Computed values

formula & system & functional & remark & Bader atomic charge q(Ru) in the electronic ground state [e] & Bader charge of Ru with the core hole (hole charge included) [e] \\
\hline
bare Ru(0001) slab & surface Ru atom (bonded to H and 9 Ru, and to C of the adsorbate; 0.1 Å above the adsorbate-free surface's top heavy atom) beside the adsorbed product of the step RuCp2 → C10H9Ru* + H* (RuCp2 dissociates at a C-H bond of a ring), coverage 0.99 × 10¹⁴ cm⁻² & r2SCAN on r2SCAN+rVV10 geometries & the product may have lower forms & 0.17 & -0.15 \\